FrPaS₃ (Pm3̄m, cubic) by r²SCAN+rVV10 -> crystallographic density D$_x$ 6.19 g/cm³, E$_{hull}$ (compound itself excluded from the hull) -71 meV atom⁻¹
Bi$_2$Gd$_4$O$_9$ (I4/m) by r²SCAN -> incompressibility 84 GPa
CoPdPt2 (R-3m), (10-14) surface by r²SCAN -> work function φ 5.29 eV
TiGe2O4 (P42/mbc) by r²SCAN -> calculated E$_{gap}$ 0.87 eV
Y5Ni10Ir2 (Imm2) by r²SCAN -> cell volume per atom 15.9 Å3/atom
HO$_4$PbV (Pc) by the RPA on parting layers (on PBEsol's orbitals, with r²SCAN+rVV10's spacing and relaxation) -> exfoliation energy per unit area at the RPA level 25.1 meV/Å²
Co$_7$Ge$_2$ (Cmcm) by r²SCAN -> cell volume per atom 11.3 Å3/atom
Be2GeSiN4 (Pc) by r²SCAN -> crystallographic density D$_x$ 4.14 g/cm³, E$_{hull}$ (compound itself excluded from the hull) 3 meV atom⁻¹, cohesive energy 5.49 eV atom⁻¹
Cs$_4$PtSn$_9$ (P4/nmm) by r²SCAN+rVV10 -> crystallographic density D$_x$ 4.90 g/cm³, E$_{hull}$ (compound itself excluded from the hull) 51 meV atom⁻¹, cohesive energy 3.21 eV atom⁻¹
Ga$_7$Na$_4$Pt$_6$ (Im$\bar{3}$m) by r²SCAN -> cell volume per atom 16.9 Å3/atom
Ba$_4$Fe$_6$O$_{16}$Se (I$\bar{4}$3m) by r²SCAN+rVV10 -> magnetic moment per atom 0.00 μ_B/atom
MgN$_6$Sc$_4$Zr (C2/m) by r²SCAN -> cell volume per atom 11.4 Å3/atom
Ca$_7$F$_{15}$GdO (P$\bar{6}$m2) by r²SCAN -> heat of formation -3.99 eV atom⁻¹
Al$_8$Ba$_2$La$_5$NaZn$_{16}$ (Pmmm) by r²SCAN+rVV10 -> modulus of rigidity (G) 31 GPa, Young's modulus 79 GPa
Ca$_2$O$_4$Zr (Pbam) by r²SCAN -> cell volume per atom 13.2 Å3/atom
VSbO5 (Pnna) by r²SCAN -> crystallographic density D$_x$ 3.41 g/cm³, E$_{hull}$ (compound itself excluded from the hull) 24 meV atom⁻¹, cohesive energy 5.02 eV atom⁻¹
AlFe$_2$Ir$_4$Mg (P4/mmm) by r²SCAN -> incompressibility 232 GPa
Cu$_2$MoTe$_4$ (I$\bar{4}$2m) by r²SCAN+rVV10 -> heat of formation -0.12 eV atom⁻¹
O$_{12}$Pb$_2$PdSn$_3$ (Cmmm) by HSE -> calculated E$_{gap}$ 2.01 eV
germanium selenide (GeSe) (Pnnm), (100) slab by r²SCAN+D4 -> E$_{surf}$ 0.28 J/m2
IrB2H (P2/c), (100) surface by r²SCAN -> E$_{surf}$ 0.02 J/m2
Y2Si3 (Immm) by r²SCAN+rVV10 -> heat of formation -0.59 eV atom⁻¹
InPa2O6 (P-3m1) by r²SCAN+rVV10 -> calculated E$_g$ (direct) 0.70 eV
Zr3SnO7 (Pmmn), (001) surface by r²SCAN -> E$_{surf}$ 0.09 J/m2
BC$_2$N (R3m) by HSE06 with spin-orbit coupling -> calculated E$_{gap}$ 5.02 eV; vs experiment: BC2N (phase not stated): band gap = 2.0 eV
Cl$_5$CuK$_4$ (P2/c) by r²SCAN -> magnetic moment per atom 0.00 μ_B/atom
CaSiP2 (P41212) by HSE -> calculated E$_g$ (direct) 1.72 eV
BiBr$_2$CaFO (P4/nmm) by r²SCAN -> calculated E$_{gap}$ 2.83 eV
BaCN2 (I4/mcm) by HSE -> calculated E$_{gap}$ 3.82 eV
nickel tellurite (NiTeO$_3$) (Pnma) by HSE -> calculated E$_{gap}$ 3.80 eV
GeSiZr (Fdd2) by r²SCAN -> magnetic moment per atom 0.00 μ_B/atom
NaS$_4$SiSr$_4$ (P$\bar{4}$2$_1$m), neutral V$_{S}$ center, S-rich chemical potentials by r²SCAN -> ΔE$_f$ 5.00 eV